Calculated properties

adsorbate-free GaN(10-10), ordered monolayer of the carboxylic acid C7H5F9O2 (R-COOH → RCOO* + H*, R = 1H,1H,2H,2H-perfluorohexyl, H* on a surface anion), molecules packed at 3.04 per nm², 1 to a cell / BEEF-vdW on rev-vdW-DF2 geometries (remark: not checked against measurements) / reaction energy per molecule (from the uncoated surface and the gas, negative if favourable): -3.77 eV
hafnon (hafnium silicate), Y–P defect pair (Y<sub>Hf</sub>–P<sub>Si</sub>), charge -1, spin 1/2, about C1 symmetry, nucleus: P with 4 O at 1.58 to 1.68 Å, part of the defect and with the most spin / DD-PBE0 on HSE06 geometries (remark: this charge is never the stable one) / net spin on the atom (in its Voronoi cell): 0.486 electrons
tetragonal Hf<sub>0.5</sub>Zr<sub>0.5</sub>O<sub>2</sub>:Sc,P (P42/nmc, 9.38% Sc and 9.38% P relative to all cations), unstressed, disorder represented by a single Hf<sub>13</sub>Zr<sub>13</sub>Sc<sub>3</sub>P<sub>3</sub>O<sub>64</sub> quasirandom cell / r²SCAN+rVV10 (remark: the tetragonal cell is distorted, and is tetragonal only on average) / effective coordination number of Sc: 6.0 / mean bond length of Sc: 2.127 Å / effective coordination number of Hf: 6.2 / mean bond length of Hf: 2.116 Å / effective coordination number of Zr: 6.2 / mean bond length of Zr: 2.123 Å
amorphous Ga-Zn oxide (Ga:Zn = 1:5), O atom (neighbours Zn at 1.91 Å (which has 4 O), Zn at 1.99 Å (4 O), Zn at 2.02 Å (5 O), Zn at 2.03 Å (4 O); 3.3 Å from the defect) at an O vacancy (charge 0; the missing O was bonded to 2 Ga and 1 Zn; nearest metals Ga at 1.3 Å, Ga at 1.5 Å, Zn at 2.6 Å, Zn at 3.1 Å and Zn at 3.1 Å) / r2SCAN (remark: not checked against measurements; a learned potential made the glass; with the core hole its sign may differ) / initial-state O 1s binding-energy shift (relative to its element's mean in the defect-free film): -0.19 eV / initial-state O 1s binding-energy shift (relative to the same atom without the defect): -0.58 eV
gaseous SnH2(NH2)2, name: diamidodihydridotin / binary-encounter-Bethe (BEB) theory on G0W0 levels//ωB97X-D3(BJ) (remark: not checked against measurements) / electron energy at the peak of the ionization cross section: 68 eV
amorphous InGaO_x (In/Ga = 2/1), O atom (neighbours Ga at 1.97 Å (which has 4 O), In at 2.17 Å (5 O), In at 2.22 Å (6 O), In at 2.24 Å (5 O); 2.65 Å from the defect) at an O vacancy (charge 0; the missing O was bonded to 4 In; nearest metals In at 1.8 Å, In at 1.9 Å, In at 2.4 Å, In at 2.5 Å and Ga at 3.5 Å) / r2SCAN (remark: such values missed their lab check; a learned potential made the glass) / quadrupole coupling C_Q of ¹⁷O: 1.68 MHz / field-gradient asymmetry η: 0.45
amorphous InZnO_x (In/Zn = 1/3), Zn atom (bonded to 4 O at 1.94 to 2.19 Å), no defects, quench #5 / r²SCAN with semicore states (remark: such values missed their lab check; a learned potential made the glass) / quadrupole coupling C_Q of ⁶⁷Zn: 37.3 MHz
Rh(111) with no preadsorbed species, band of the antisymmetric C-H stretch of CH3 bonded to Al and Rh (2 modes per cell) at the reacting site after the step AlMe3 → AlMe2* + Me*, supercell cross-section 1.0 nm² / PBEsol (remark: such values missed their lab check in r2SCAN+rVV10; the product may have lower forms) / harmonic wavenumber (intensity-weighted mean): 2924 cm-1
wurtzite beryllium oxide (P6<sub>3</sub>mc, #186), Zn interstitial defect, lowest-energy structure on the migration pathway / r2SCAN (remark: not checked against measurements) / relaxation volume (charge +2, Fermi level at the valence band top): 16.2 Å³ / relaxation volume (charge +2, Fermi level at the conduction band bottom): 32.0 Å³
cadmium telluride (CdTe), P–As defect pair (P<sub>Te</sub>–As<sub>Te</sub>), charge +2, C1 symmetry, local vibrational mode: the 2nd highest of 5 found about its light atoms, mainly a stretch of Cd-P / RPBE at r²SCAN's lattice (remark: the defect has a further local mode, which wasn't calculated) / harmonic wavenumber (64-site cell, one k-point): 319 cm-1
CH<sub>3</sub>O on Ir(100), cell cross-section 1.19 nm^2 / rev-vdW-DF2 / work function (8.4 per nm²): 3.41 eV / mean Bader charge per adsorbate (8.4 per nm²): -0.44 e / work function (10.1 per nm²): 3.09 eV / mean Bader charge per adsorbate (10.1 per nm²): -0.45 e
HBr adsorbed on α-cristobalite SiO2(101) with 4.9 OCH3 per nm², coverage 0.61 per nm², intact / r²SCAN+rVV10 (remark: not checked against measurements; distant slab atoms move, so it may depend on the cell's size; at best metastable, as a reacted form is lower in r2SCAN+rVV10) / adsorption energy (negative if bound): -0.36 eV
(Li, Zr)-codoped GaN in the rocksalt structure (12.5% and 25% of cation sites, respectively), unstressed, disorder represented by a single Ga<sub>30</sub>Zr<sub>12</sub>Li<sub>6</sub>N<sub>48</sub> quasirandom cell / LDA (remark: not checked against measurements) / lattice constant a: 4.366 Å
amorphous InZnO_x (In/Zn = 1/1), O atom (bonded to 1 In and 3 Zn; 2.55 Å from the defect) at interstitial H (charge -1; as H on metal; nearest metals In at 1.9 Å, Zn at 2.0 Å, In at 2.2 Å, In at 3.0 Å and In at 3.4 Å) / r2SCAN (remark: such values missed their lab check; a learned potential made the glass; usually not the lowest form at this charge; includes a lasting rearrangement of the glass) / quadrupole coupling C_Q of ¹⁷O: 1.25 MHz / field-gradient asymmetry η: 0.81
zinc oxide (ZnO), vacancy–Ag defect pair (V<sub>O</sub>–Ag<sub>Zn</sub>), total magnetic moment 1 μB for q = +2 and 0 μB for q = +1 / DD-r²SCAN / transition level above valence band (+2/+1): 0.64 eV / transition level below conduction band (+2/+1): 2.71 eV
hydroxylated monoclinic HfO2(001), with 7.6 bridging OH per nm², S atom (bonded to H and C, and to Hf of the surface; accepting an H bond from O) of intact adsorbed EtSH, coverage 0.95 per nm² / r²SCAN ΔSCF on r²SCAN+rVV10 geometries (remark: its lab check passed, but had no case like this) / core-level S 2p3/2 binding energy (from the vacuum level of the adsorbate-free surface, calibrated to one measured line): 169.00 eV